Formula; Symmetry; Case; Method; Remark; Result
CsRbFCl; P4mm; (110) surface, 9.5 Å film; HSE03; -; calculated Eg^dir 5.606 eV
SrFe2As2; I4/mmm; (101) surface, 11.1 Å film; r2SCAN meta-GGA; doubtful; calculated bandgap energy 0.00 eV
Al7AsSb6; R3m; neutral Al vacancy (site 2 of 7), 42-atom cell, from the pure elements; DFT (PBEsol); doubtful: it relaxed to a cell whose proportions differ from the given one's by over 8%; energy of formation 3.08 eV
greenockite (CdS); -; (10-10) surface, 3.6 Å film; DFT (PBEsol); -; "avg. NN distance rNN 2.438 Å; film thickness measured between the outermost atomic centers 1.712 Å; shortest interatomic contact 2.438 Å"
TiZr₂N₃; Immm, orthorhombic; -; MACE-MPA-0 (machine-learned potential); -; average volume per atom 11.5 Å^3/atom
Cd3Al2SnO8; Cm; neutral Al vacancy (site 2 of 2), 28-atom cell, from the pure elements; DFT (PBEsol); -; energy of formation 11.45 eV
In₄Au; Ccce, orthorhombic; (110) surface, 8.6 Å film; DFT (PBEsol); -; calculated bandgap energy 0.00 eV
Zn₃MgO₄; Cm, monoclinic; Vac_Zn× defect (site 3 of 3), under -2.4% of biaxial strain in the (11-20) plane, 32-atom cell; DFT (PBEsol); doubtful: the moment doesn't fit the electron count, so bands are partly filled on this k-mesh; "total spin moment ms of the cell 1.444 μ_B; maximum site-projected spin moment 0.321 μ_B"
Mo₅Nb; Cmmm, orthorhombic; (010) surface, 6.7 Å film; DFT (PBE); -; density of states within about 0.2 eV of the Fermi energy 0.964 states/eV per atom
GaInSeTe; R3m, rhombohedral; Sb_Se defect, under -2.4% of biaxial strain in the (0001) plane (on the ordered crystal's own axes), 1 in 7; MACE-MPA-0+D3(BJ) (machine-learned potential); -; energy of substitution 1.41 eV
Ga₃AlSb₄; P-43m, cubic; -; PET-OMAD-S (machine-learned potential); -; "transverse sound velocity vt of the polycrystalline aggregate 2.271 km/s; θD from the mean sound velocity 245.7 K"
Os; P6₃/mmc, hexagonal; Cᵢ× defect, 36-atom cell; DFT (PBEsol); -; density of states within about 0.4 eV of the Fermi energy 0.554 states/eV per atom